Simulation summary

Compound & Space group & Case & Functional & Remark & Result \\
\hline
K4MgCdSn2 & P-6m2 & (11-20) surface, 5.2 Å film & HSE12s & - & calculated electronic band gap 0.5 eV \\
Zr3MnAl3Si2 & P-62m & (10-10) surface, 11.4 Å film & r2SCAN & - & work function φ 3.7 eV \\
monoclinic ordered Cd₀.₇₅Zn₀.₂₅Te & Pm & - & r2SCAN & - & a-axis lattice constant 7.478 Å; lattice constant b 4.538 Å; lattice constant c 7.896 Å \\
Mg4NbRh5 & P4/mmm & (110) surface, 8.8 Å film & HSE12 & - & density of states within about 0.2 eV of the Fermi energy 0.315 states/eV per atom \\
tetragonal BaMgIn₃(100) surface & I4̄m2 & 4.8 Å thick & vdW-DF-C09 & - & density of states within about 0.2 eV of the Fermi energy 0.458 states/eV per atom \\
monoclinic WMo₂STe₄Se & Cm & - & r²SCAN+rVV10 & doubtful & me* 0.64 mₑ \\
tetragonal Cr₈Rh(101) surface & I4/mmm & 8.1 Å thick & PBEsol & - & work function φ 4.1 eV \\
KNa2CrO4 & I-42m & Sr substituting for K, 1 in 4 & PBEsol & - & density of states within about 0.4 eV of the Fermi energy 0.322 states/eV per atom; degree of spin polarisation around EF 99.76 %; total spin magnetic moment of the cell 5 Bohr magnetons; maximum atom-resolved spin moment 0.967 Bohr magnetons \\
monoclinic V₁₁Ru & C2/m & Fe substituting for vanadium (site 3 of 5), 1 of 22 replaced & BEEF-vdW & doubtful: it includes the strain energy of another functional's geometry & substitutional energy -0.5 eV \\
orthorhombic K₂Ag₂GeSe₄ & Fddd & - & HSE06 & - & V/N 29 Å^3/atom \\
Pd2Au3Sn2 & C2/m & (110) surface, 9.8 Å film & WC & - & work function φ 4.6 eV \\
hexagonal SrCuBi & P6₃/mmc & Pd substituting for Cu, 1 of 8 replaced & r2SCAN & - & substitutional energy -0.8 eV \\
tetragonal ordered Mg₀.₈Zn₀.₂Ag(110) surface & P4/mmm & 9.2 Å thick & HSE12 & doubtful: it includes the strain energy of another functional's geometry & surface energy 0.9 J/m2 \\
orthorhombic IrFe₆Ru₂ & Immm & - & PET-OMat-S (machine-learned potential) & - & modulus of rigidity (Hill average) 113.9 GPa; Hill-averaged Young's modulus 270.3 GPa; maximum phonon frequency at Γ (simulation cell) 253.0 1/cm; mixing enthalpy with respect to I4/mmm IrRu₈ and I4/mmm IrFe₈ 29.40 meV atom⁻¹; polycrystalline Poisson's ratio ν (Hill average) 0.187; longitudinal sound velocity vl (polycrystalline) 5.058 km/s \\
tetragonal TiCoPdGa & I4̄m2 & Zn substituting for Ga, 1 of 8 replaced & r2SCAN & - & density of states within about 0.4 eV of the Fermi energy 0.441 states/eV per atom \\
tetragonal TiNbCo₅Al & P4/mmm & neutral missing Ti atom, periodic cell with 32 atoms & PBEsol+DMFT & - & maximum dynamically screened moment of a d shell in the paramagnetic state 0.564 Bohr magnetons; maximum short-time (τ = 0) d-shell moment 1.742 Bohr magnetons \\
hexagonal NaICl₂(101̄0) surface & P6₃/mmc & 3.8 Å thick & vdW-DF3-opt2 & - & conduction band minimum below the vacuum level 4.1 eV \\
monoclinic TiNiPt₂Al₂ & Pm & - & HSEsol & doubtful: the average over energy may be far from the value at the Fermi level itself, and can even change the other way & density of states within about 0.4 eV of the Fermi energy 0.505 states/eV per atom \\
tetragonal LaRu₂Sb₂(101) surface & I4/mmm & 8.2 Å thick & N12 & - & density of states within about 0.2 eV of the Fermi energy 1.007 states/eV per atom \\
La2AsSe & C2/c & - & r²SCAN+SOC & - & density of states within about 0.4 eV of the Fermi energy 0.416 states/eV per atom \\
trigonal Pd₂Cu₇(112̄0) surface & P3̄1m & 6.8 Å thick & LDA & - & density of states within about 0.2 eV of the Fermi energy 0.395 states/eV per atom \\
monoclinic Mo₂Si₃C₅ & Cm & neutral H interstitial defect, periodic cell with 30 atoms & HSE06 & doubtful: the average over energy may be far from the value at the Fermi level itself, and can even change the other way & density of states within about 0.4 eV of the Fermi energy 0.203 states/eV per atom \\
tetragonal Sc₂TiInO & P4/mmm & Sn substituting for Ti, 1 of 6 replaced & HSE06 & doubtful: the cell isn't fully relaxed & density of states within about 0.4 eV of the Fermi energy 0.421 states/eV per atom; degree of spin polarisation around EF 17.50 %; total spin magnetic moment of the cell 10.66 Bohr magnetons; maximum atom-resolved spin moment 1.456 Bohr magnetons \\
monoclinic In₂AlF₆ & C2/m & - & HSE06 & - & calculated electronic band gap 0.0 eV \\
tetragonal IrCo₂Ni₂Al₅(110) surface & P4mm & 4.1 Å thick & optB86b-vdW+SOC & doubtful & work function φ 4.9 eV \\
Si6Ge5Sn & P-4m2 & - & r2SCAN & - & a-axis lattice constant 3.972 Å; lattice constant c 16.89 Å \\
cubic TaW₂Mo(110) surface & Fm3̄m & 9.0 Å thick & EAM (force field) & - & surface energy 2.3 J/m2 \\
trigonal Hf₂ZrS₂Se₄ & P3̄m1 & Nb substituting for Zr, 1 of 4 replaced & r²SCAN+D3(BJ) & - & a-axis lattice constant 3.702 Å; lattice constant c 18.27 Å; mean dopant–neighbour distance over the 6 closest atoms 2.624 Å; change in cell volume per atom -1.208 % \\
tetragonal La₂MnPt₄Si₃ & P4̄m2 & Co substituting for Mn, 1 of 4 replaced & PBEsol+DMFT & not the ground state & maximum dynamically screened moment of a d shell in the paramagnetic state 3.724 Bohr magnetons; maximum short-time (τ = 0) d-shell moment 3.850 Bohr magnetons \\
AlPSiS & - & neutral S on the P site in a sheet, vs. pure elements, 48 atoms/cell & vdW-DF-cx & doubtful: it includes the strain energy of another functional's geometry & defect formation energy 0.3 eV \\
trigonal ordered In₀.₇₅Al₀.₂₅N & P3m1 & Zn substituting for In (site 1 of 6), 1 of 18 replaced & HSEsol & doubtful: a missing or small moment may come from starting with too little spin, or none & calculated largest eigenvalue gap in the neighborhood of the Fermi level 0.799 eV; calculated HOMO-LUMO gap 0.000 eV; total spin magnetic moment of the cell 0.000 Bohr magnetons; maximum atom-resolved spin moment 0.000 Bohr magnetons \\
orthorhombic Ba₂ZnAl₂(010) surface & Immm & 10.3 Å thick & PBEsol & - & surface energy 0.7 J/m2 \\